Tl2VF6 in Fm-3m, No. 225, -0.8% uniaxial strain along [111] by optB88-vdW (remark: doubtful: the average over energy may be far from the value at the Fermi level itself, and can even change the other way) => density of states N(E) averaged over approximately E_F ± 0.2 eV 0.873 states/eV per atom
Ca3GaO in Pm-3m, No. 221, +1.6% biaxial strain in the (001) plane, other dimensions held by HSE06 => density of states N(E) averaged over approximately E_F ± 0.2 eV 0.512 states/eV per atom, energy difference ΔE with respect to the unstrained lattice 4.512 meV/atom, mean in-plane stress (negative in compression) 1.943 GPa